Crystal  Space group  System  Functional  Result
CuHg2BSe4  I-4  -  r2SCAN  shear elastic modulus 24.6 GPa; elastic modulus 65.8 GPa; lateral contraction ratio ν 0.34; volumetric mass density 7.32 g/cm3; modulus of hydrostatic compression 66.4 GPa; universal elastic anisotropy (AU) 0.76
niter (KNO3)  -  -  r2SCAN  conduction-band effective mass 2.30 m_0
Fe2P5O16  P2/c  -  r2SCAN+U  magnetization M 0.4 Bohr magnetons per atom
CrRh4AgGa2  P4/mmm  -  r2SCAN  gallium 4s occupation number per atom 1.2; barycentre of the filled part of the Ga 4s band referenced to the Fermi energy -7.08 eV; gallium 4p occupation number per atom 2.2; barycentre of the filled part of the Ga 4p band referenced to the Fermi energy -3.80 eV
C3H4CuN3S  P21/c  -  r2SCAN+rVV10  stiffness matrix element C44 15.6 GPa; stiffness matrix element C55 21.9 GPa; stiffness matrix element C66 14.5 GPa; stiffness matrix element C15 -16.3 GPa; stiffness matrix element C25 1.7 GPa; stiffness matrix element C35 -15.4 GPa
Co2RhIr2  P-3m1  -  r2SCAN  stiffness matrix element C11 537 GPa; stiffness matrix element C12 196 GPa; stiffness matrix element C13 149 GPa; stiffness matrix element C33 509 GPa; stiffness matrix element C44 135 GPa; stiffness matrix element C14 12.3 GPa
WFe5Ir6  Immm  iridium-193 Mössbauer spectra  r2SCAN  average isomer shift relative to Ir metal 0.58 mm/s
Hf2GaTe  Cmcm  -  r2SCAN+rVV10  CIELAB lightness 69; CIELAB a* 0.00; CIELAB yellow-blue coordinate b* 1; CIELAB chroma C* 1
C17H15NO5  P-1  -  r2SCAN+rVV10  formation energy relative to the convex hull 440 meV atom⁻¹; atomisation energy per atom 4.91 eV atom⁻¹; volumetric mass density 1.51 g/cm3
Ba8RhPt2In  P2/m  -  r2SCAN  ε2^inter(0.5 eV) 24; ε2^inter(0.75 eV) 25; ε2^inter(1 eV) 20; ε2^inter(1.25 eV) 18; ε2^inter(1.5 eV) 18; ε2^inter(2 eV) 11
Y2Cu4AuGa3  P-4m2  -  r2SCAN  DOS at EF with SOC 0.53 per eV per atom
SrLaAuO3  Cmcm  -  r2SCAN  effective hole mass along the crystallographic c axis 0.89 m_0; mh* along b 5.7 m_0; hole effective mass along the a axis 9.9 m_0